Formula	Space group	System	Functional	Remark	Result
gas-phase dissociative ionization e⁻ + Cu(acac)(NH3) → Cu(NH3) + acac⁺ (rearranged) + 2 e⁻	-	acac: acetylacetonato	PBE0-D3(BJ)//ωB97X-D3(BJ)	not checked against measurements	thermochemical reaction threshold ΔE(0 K) 12.28 eV
two-atom system of uncharged H and Ti in free space	-	lowest-energy electronic solution found	scalar-relativistic r2SCAN	-	E_HOMO at R = 0.6 Å -2.85 eV; E_HOMO at R = 0.7 Å -4.35 eV; E_HOMO at R = 0.8 Å -4.30 eV; E_HOMO at R = 0.9 Å -2.77 eV; E_HOMO at R = 1 Å -2.95 eV; E_HOMO at R = 1.1 Å -3.11 eV
Ga1 In1 O4 Zn1	#10	Zr dopant on a Ga site, Ga and Zn ordered in rows, charge +1, atom: Ga with 5 O at 1.87 to 2.43 Å, 3.2 Å from the defect	PBEsol ΔSCF on r2SCAN geometries	such values missed their lab check, which had only other elements	Ga 2p binding energy shift with respect to the pristine bulk 0.50 eV
additional B atom in a-MoN	-	neglecting quantum-mechanical tunneling, mean for the set of cells	RPBE + harmonic transition-state theory on rescaled r2SCAN geometries and vibrations	not checked against measurements; the chain of hops may not join up in DFT; for H in metallic glasses such barriers are mostly above the measured ones; a learned potential made the glass; may be off by several orders of magnitude	log10 diff. coeff. (m²/s) at 25 °C -48.5; log10 diff. coeff. (m²/s) at 100 °C -40.1; log10 diff. coeff. (m²/s) at 400 °C -25.2
the aqueous cleavage of the Si-O bond of Si(OH)3-OCH3 (a cluster model of deposited SiO2) by F⁻	-	3 further explicit waters, etchant at 1 mol/L, associative path	PBE0-D3(BJ)/SMD//B3LYP-D4	this method missed its lab check	G_rel of the reactant complex (RC) at 25 °C, with the infinitely separated reactants set to zero 5.3 kJ/mol; first transition-state free energy referenced to the reactants at infinite separation (silicon–fluorine bond formation, 25 °C) 45.3 kJ/mol; G_rel of the intermediate (adduct, 25 °C, separated reactants as reference) 30.7 kJ/mol; ΔG(TS2, Si–O cleavage + 2 H transfers) vs. separated reactants at 25 °C 68.5 kJ/mol; Gibbs free energy of the product complex relative to the separated reactants at 25 °C 17.5 kJ/mol
substitutional chlorine impurity (Cl_O) in amorphous Ga2O3	-	O site, d(Ga–O) = 1.81, 1.89, 1.90 Å in the defect-free cell	HISS	a learned potential made the glass; not checked against measurements; one site in one model	reaction energy for filling the oxygen vacancy with ½Cl2 (charge state 0 → +1, Fermi level at the CBM, negative if favorable) -0.13 eV; reaction energy for filling the oxygen vacancy with ½Cl2 (charge state +2 → +1, Fermi level at the CBM, negative if favorable) -4.00 eV
amorphous oxide with a metal composition of In:Ga:Zn = 2:3:1	-	O atom (bonded to 3 Ga; 2.63 Å from the defect) at an O vacancy holding two H (charge 0; as two H on metals; the missing O was bonded to 1 In and 2 Ga; nearest metals Ga at 1.8 Å, In at 2.1 Å, Ga at 2.5 Å, Zn at 3.3 Å and Ga at 3.4 Å)	LAK on r2SCAN geometries	such values missed their lab check; a learned potential made the glass	¹⁷O NMR quadrupolar coupling parameter C_Q 3.98 MHz
methyl-functionalized amorphous SiO2 (model of SiOCH) with 2.8 Si-CH3/nm² and 1.4 OH/nm²	-	tris(dimethylamino)silane adsorbed, 1.45 nm² surface unit cell	transition-state theory on HSE06-D3(BJ)//r2SCAN+rVV10	not checked against measurements; one patch of a glass that a learned potential made; the slab may have a lower form	Arrhenius activation energy E_a,des for desorption of the intact molecule, T = 250 °C 0.82 eV; lg(k_des/s⁻¹), molecular desorption, T = 150 °C 8.7; lg(k_des/s⁻¹), molecular desorption, T = 250 °C 10.6; lg(k_des/s⁻¹), molecular desorption, T = 350 °C 11.9; lg(k_des/s⁻¹), molecular desorption, T = 450 °C 12.8
rutile TiO2 with 2 Ga for Ti and 1 O vacancy in 8 formula units	-	lowest arrangement found, (110) film at 0% biaxial strain, space group Cm, the ideal rutile cell's axes a ≤ b	DFT (LDA)	the same calculation in PBEsol on the r2SCAN+rVV10 structure missed its lab check; for one orientation of the dopants	ε_∞ along a 6.14; b-axis optical permittivity 6.14; clamped-ion dielectric constant in the c direction 7.02
amorphous oxide with a metal composition of In:Ga:Zn = 2:1:3	-	In atom (neighbours O at 2.05, 2.08 and 2.20 Å; nearest metal Zn at 3.00 Å; 1.89 Å from the defect) with the most spin in its sphere at an O vacancy (charge +1; the missing O was bonded to 2 In and 2 Zn; nearest metals In at 1.9 Å, Zn at 2.1 Å, In at 2.4 Å, Zn at 2.5 Å and Zn at 3.5 Å)	DFT-r2SCAN	not checked against measurements; a learned potential made the glass; this method's Ga and In couplings were 30 to 70% too small in two measured radicals; the isotropic part lacks core polarization; this form is never the stable one in HSE06	isotropic ¹¹⁵In HFCC 3035 MHz; principal ¹¹⁵In hyperfine coupling constant of least magnitude 2945 MHz; ¹¹⁵In HFCC (intermediate-magnitude principal component) 2948 MHz; principal value of A(¹¹⁵In) with the largest magnitude 3214 MHz
amorphous In-Zn-O with In:Zn = 1:5	-	O atom (bonded to 4 Zn; 3.43 Å from the defect) (the higher in coupling of 2 such) at an O vacancy (charge +2; the missing O was bonded to 4 Zn; nearest metals Zn at 1.9 Å, Zn at 2.0 Å, Zn at 2.1 Å, Zn at 2.5 Å and Zn at 2.9 Å)	LAK on r2SCAN geometries	such values missed their lab check; a learned potential made the glass	¹⁷O NMR quadrupolar coupling parameter C_Q -1.36 MHz
H interstitial near the nitrided SiO2/4H-SiC interface on the polar faces	-	1.0 Å into the amorphous SiO2 from interface 2, the C face, (000-1), of 4H-SiC against nitrided SiO2, bonded to 1 O at charge +1, bonded to 1 O at charge -1	HISS	one site in one model; shallow levels aren't counted; the H stays a proton, with its electrons on the stack's own atoms	favored charge state with the Fermi energy at the 4H-SiC VBM 1 e; most stable charge state when E_F lies at the CBM of 4H-SiC -1 e
gaseous Fe(dmbd)⁺	-	cation of: (2,3-dimethylbutadiene)iron	ωB97M-V//ωB97X-D3(BJ)	-	ground-state spin multiplicity (2S + 1) 4
adsorbate-free Ru(0001)	-	C atom (bonded to 3 H and N; one of 6 alike) of intact adsorbed Al(NMe2)3, 0.99 nm⁻² coverage	PBEsol ΔSCF on r2SCAN+rVV10 geometries	not checked against measurements	core-level C 1s binding-energy shift (relative to C bonded to 3 H and N in gaseous Al(NMe2)3, after adding the adsorbate-free surface's work function) -0.54 eV
otherwise adsorbate-free InP(001) in the 2×4 mixed-dimer structure	-	reaction Cl* + H* → HCl(g) (recombinative desorption) at the two atoms of one dimer (In-Cl and P-H), surface cell area 2.77 nm²	ωB97M-V//r2SCAN+rVV10	r2SCAN+rVV10 missed its lab check on barriers; no saddle was found	activation energy E_a 1.61 eV
(Li, Ga)-codoped w-ZnO with Li on 8.33% and Ga on 8.33% of cation sites	-	fully relaxed, one Zn40Li4Ga4O48 SQS, lowest unconstrained polarization switching pathway found for 48 f.u.	r2SCAN+rVV10	not checked against measurements	polarization reversal barrier 53.1 meV per formula unit
β-Si3N4(0001) (θ_F = 6.0 nm⁻², θ_NH = 6.0 nm⁻²)	-	ligand transfer F* + SiCl4 → Cl* + SiFCl3, which hands Cl to a top Si atom (originally bonded to 3 N and 1 F), surface unit cell of 1.50 nm²	RPBE//r2SCAN+rVV10	not checked against measurements	binding energy of the reactant on the surface before reaction (negative if bound) 0.24 eV; reaction energy from the separated reactants to the separated products 0.24 eV; ΔE_rxn (separated reactants → adsorbed products, before desorption) 0.59 eV; desorption energy of the gaseous reaction product -0.35 eV
N on Sb's site in free-standing monolayer antimonene (buckled honeycomb)	-	-	DFT-HSE06	such values missed their lab check	(0/+) thermodynamic transition level above the valence band edge -0.48 eV; (0/+) thermodynamic transition level below the conduction band edge 2.28 eV; (+1/0) transition level referenced to vacuum -5.72 eV
hexagonal GaN	-	W dopant on a Ga site, at the chemical-potential limit giving the lowest formation energy, Δμ(W) = 0 eV, Δμ(Ga) = -0.27 eV (elemental references)	r2SCAN with HSE06 band edges	an unsure finite-size correction; not checked against measurements	E_f(q = +3, E_F = E_VBM) -2.85 eV
Pt_5/ZnO(10-10) (wurtzite, bare surface)	-	minimum-energy configuration found, non-reacted with the surface	DFT-PBEsol	the same calculation in r2SCAN+rVV10 missed its lab check; rests on an intact structure that is metastable against reacting with the surface	detachment energy of one atom to an isolated adatom 2.26 eV; binding energy relative to separate adsorbed clusters of 3 and 2 atoms (positive if bound) 2.82 eV
Ru at the Σ9 (114)[1-10] symmetric tilt grain boundary in bcc Mo	-	substituting for Mo, 4.75 solute atoms per nm²	LAK + Landauer transport	the same calculation in r2SCAN missed its lab check on pure metals' clean boundaries; may not be converged	Δγ_GB (specific resistance change from the clean GB) -0.066 fΩ m²; RA product 0.892 fΩ m²; electron reflection coefficient R (mean) 51.4 %; area-normalised Landauer conductance, G/A 0.5759 ×10¹⁵ S/m²
an isolated pair of neutral S and Ta atoms	-	lowest electronic state found, relative to the separate atoms	scalar-relativistic MP2	not checked against measurements; lacks spin-orbit coupling, which matters here	V(r = 0.9 Å) 196.1 eV; V(r = 1 Å) 122.4 eV; V(r = 1.2 Å) 48.69 eV; V(r = 1.3 Å) 30.29 eV; V(r = 1.4 Å) 16.78 eV; V(r = 1.5 Å) 7.955 eV
Al1 Sc1	#221	bound Cl–vacancy pair, with the vacancy on the Al site,, relative to the vacancy-free host, Cl adjacent to 1 Al and 4 Sc, HCl as Cl source and H2 as by-product, pure Al as reservoir for the removed Al	r2SCAN+rVV10 on rescaled r2SCAN geometries	not checked against measurements	E_sol (no ZPE) 1.03 eV; solution energy E_sol with r²SCAN ZPE 1.03 eV
gas-phase DEA reaction SF3Cl + e⁻ → SF2Cl + F⁻	-	-	CCSD(T)//ωB97X-D3(BJ)	not checked against measurements	thermochemical reaction threshold ΔE(0 K) 0.42 eV